FeSb2Se4 (C2/m) was studied in r2SCAN, where its mean field temperature equals 121 K.
Ni9O10 (P-1) was studied in r2SCAN, where its mean field temperature equals 465 K, its Curie Weiss temperature equals -396 K and its magnon bandwidth equals 162 meV.
Cr2CoB2 (P4/mbm) was studied in r2SCAN, where its mean field temperature equals 1370 K and its Curie Weiss temperature equals 1340 K.
Within r2SCAN, Y3MnInS7 (P6_3) is found to have a mean field temperature of 285 K, a Curie Weiss temperature of -294 K, a magnon bandwidth of 29 meV, a fastest magnon speed of 14 km/s and a slowest magnon speed of 0.74 km/s.
Zr4MnZn3 (P4/mmm) was studied in r2SCAN, where its mean field temperature equals 1390 K and its Curie Weiss temperature equals 1380 K.
Within r2SCAN, Sr2MnTiO5 (Ima2) is found to have a mean field temperature of 204 K, a magnon bandwidth of 19 meV and a fastest magnon speed of 7.6 km/s.
La5Re2O12 (C2/m) was studied in r2SCAN (remark: The state that began with all its spins parallel has moments of quite other sizes, and lies 25 meV per spin above this order in r2SCAN, which is far less than in the model. So its spins don't follow the model, and none of these values can be relied on), where its mean field temperature equals 501 K and its Curie Weiss temperature equals -106 K.
Within r2SCAN, NH4MnCl3 (P21/c) is found to have a mean field temperature of 140 K and a Curie Weiss temperature of -147 K.